Calculations on CsCu2F7 (No. 15) with r²SCAN yield an electron effective mass for density of states calculations of 23 m_0, an effective density of states in the conduction band at room temperature of 2.8e+21 cm^-3, a splitting between the lowest and second-lowest conduction bands of 0.00 eV, a hole effective mass of 9.3 m_0, a hole DOS effective mass of 8.1 m_0 and a NV (300 K) of 5.7e+20 cm^-3.